- francium tantalum bromide (Fr2TaBr6) (Fm-3m): r2SCAN+rVV10 number of 5d electrons per tantalum atom in filled states 3.5, number of 4p electrons per bromine atom in filled states 5.4, mean energy of the filled bromine 4p states measured from the valence band edge -3.67 eV